DFT results

[r2SCAN] Y5Ru2O12 [C2/m], at a temperature of 600 K: frequency below which heat is carried in 100 nm grains (50%) = 88 cm-1, frequency below which heat is carried in 100 nm grains (90%) = 282 cm-1
[r2SCAN] PdF2 [Pa-3], at a temperature of 300 K: frequency below which heat is carried in 100 nm grains (50%) = 85 cm-1, frequency below which heat is carried in 100 nm grains (90%) = 166 cm-1
[r2SCAN+rVV10] Nb2Te3 [C2/m], at a temperature of 600 K: frequency below which heat is carried in 100 nm grains (50%) = 47 cm-1, frequency below which heat is carried in 100 nm grains (90%) = 108 cm-1
[r2SCAN] Na6MnS4 [P63mc], at a temperature of 300 K: frequency below which heat is carried in 100 nm grains (50%) = 46 cm-1, frequency below which heat is carried in 100 nm grains (90%) = 153 cm-1
[r2SCAN+rVV10] BiGaTe [Pm], at 300 K: frequency below which heat is carried in 100 nm grains (50%) = 39 cm-1, frequency below which heat is carried in 100 nm grains (90%) = 82 cm-1
[r2SCAN+U] cubic CsMnF3, at a temperature of 300 K: frequency below which heat is carried in 100 nm grains (50%) = 74 cm-1, frequency below which heat is carried in 100 nm grains (90%) = 221 cm-1
[r2SCAN] La6MgGe2S14 [P3], at a temperature of 600 K: frequency below which heat is carried in 100 nm grains (50%) = 41 cm-1, frequency below which heat is carried in 100 nm grains (90%) = 85 cm-1
[r2SCAN] BeCdSi2As4 [I-4], at a temperature of 300 K: frequency below which heat is carried in 100 nm grains (50%) = 76 cm-1, frequency below which heat is carried in 100 nm grains (90%) = 164 cm-1
[r2SCAN+rVV10] Ba4OBr6 [P63mc], at a temperature of 300 K: frequency below which heat is carried in 100 nm grains (50%) = 29 cm-1, frequency below which heat is carried in 100 nm grains (90%) = 110 cm-1
[r2SCAN+U+rVV10] CsCrCl3 [C2/c], at a temperature of 300 K: frequency below which heat is carried in 100 nm grains (50%) = 40 cm-1, frequency below which heat is carried in 100 nm grains (90%) = 128 cm-1
[r2SCAN] NbV2Al [Fm-3m], at 300 K: frequency below which heat is carried in 100 nm grains (50%) = 174 cm-1, frequency below which heat is carried in 100 nm grains (90%) = 242 cm-1
[r2SCAN] CaSn2O5 [P-1], at a temperature of 600 K: frequency below which heat is carried in 100 nm grains (50%) = 86 cm-1, frequency below which heat is carried in 100 nm grains (90%) = 351 cm-1
[r2SCAN+rVV10] SbTeSe [C2/m], at a temperature of 300 K: frequency below which heat is carried in 100 nm grains (50%) = 30 cm-1, frequency below which heat is carried in 100 nm grains (90%) = 76 cm-1
[r2SCAN+U] Ni2PdO4 [Cmmm], at 600 K: frequency below which heat is carried in 100 nm grains (50%) = 123 cm-1, frequency below which heat is carried in 100 nm grains (90%) = 413 cm-1
[r2SCAN] Sr2CuFeO3S [P4/nmm], at a temperature of 300 K: frequency below which heat is carried in 100 nm grains (50%) = 114 cm-1, frequency below which heat is carried in 100 nm grains (90%) = 416 cm-1
[r2SCAN] Pb2Sb2O7 [Ima2], at 600 K: frequency below which heat is carried in 100 nm grains (50%) = 103 cm-1, frequency below which heat is carried in 100 nm grains (90%) = 563 cm-1
[r2SCAN] Sr3UZr2N6 [C2/m], at 600 K: frequency below which heat is carried in 100 nm grains (50%) = 85 cm-1, frequency below which heat is carried in 100 nm grains (90%) = 179 cm-1
[r2SCAN] LuCuS2 [P3m1], at a temperature of 600 K: frequency below which heat is carried in 100 nm grains (50%) = 48 cm-1, frequency below which heat is carried in 100 nm grains (90%) = 90 cm-1
[r2SCAN] Ag3Sn2Si3P6 [I-43m], at a temperature of 600 K: frequency below which heat is carried in 100 nm grains (50%) = 41 cm-1, frequency below which heat is carried in 100 nm grains (90%) = 306 cm-1
[r2SCAN] MgZnS2 [Pmc21], at a temperature of 600 K: frequency below which heat is carried in 100 nm grains (50%) = 73 cm-1, frequency below which heat is carried in 100 nm grains (90%) = 157 cm-1
[r2SCAN] BaCuSi2P3 [P21/m], at a temperature of 600 K: frequency below which heat is carried in 100 nm grains (50%) = 56 cm-1, frequency below which heat is carried in 100 nm grains (90%) = 304 cm-1
[r2SCAN+rVV10] CaLaAsSe [R3m], at a temperature of 600 K: frequency below which heat is carried in 100 nm grains (50%) = 72 cm-1, frequency below which heat is carried in 100 nm grains (90%) = 131 cm-1
[r2SCAN] La3BS6 [Cmc21], at 300 K: frequency below which heat is carried in 100 nm grains (50%) = 43 cm-1, frequency below which heat is carried in 100 nm grains (90%) = 150 cm-1
[r2SCAN+U] Sr4CoTaO8 [Cmmm], at a temperature of 300 K: frequency below which heat is carried in 100 nm grains (50%) = 87 cm-1, frequency below which heat is carried in 100 nm grains (90%) = 362 cm-1
[r2SCAN] ZnGeN2 [P21/c], at a temperature of 600 K: frequency below which heat is carried in 100 nm grains (50%) = 89 cm-1, frequency below which heat is carried in 100 nm grains (90%) = 199 cm-1
[r2SCAN] AuCr2Se4 [Fd-3m], at a temperature of 300 K: frequency below which heat is carried in 100 nm grains (50%) = 40 cm-1, frequency below which heat is carried in 100 nm grains (90%) = 130 cm-1
[r2SCAN] NiCrTiS4 [Imma], at a temperature of 300 K: frequency below which heat is carried in 100 nm grains (50%) = 70 cm-1, frequency below which heat is carried in 100 nm grains (90%) = 186 cm-1
[r2SCAN+rVV10] CsGdZnSe3 [Cmcm], at a temperature of 600 K: frequency below which heat is carried in 100 nm grains (50%) = 43 cm-1, frequency below which heat is carried in 100 nm grains (90%) = 133 cm-1
[r2SCAN] MnZrS3 [P21/m], at a temperature of 600 K: frequency below which heat is carried in 100 nm grains (50%) = 74 cm-1, frequency below which heat is carried in 100 nm grains (90%) = 198 cm-1
[r2SCAN+U] Sr2MnTaO6 [P21/c], at a temperature of 300 K: frequency below which heat is carried in 100 nm grains (50%) = 87 cm-1, frequency below which heat is carried in 100 nm grains (90%) = 343 cm-1
[r2SCAN+U] NiMn2O4 [Imma], at a temperature of 600 K: frequency below which heat is carried in 100 nm grains (50%) = 96 cm-1, frequency below which heat is carried in 100 nm grains (90%) = 309 cm-1
[r2SCAN+U] AlVSbO6 [P42nm], at 300 K: frequency below which heat is carried in 100 nm grains (50%) = 134 cm-1, frequency below which heat is carried in 100 nm grains (90%) = 346 cm-1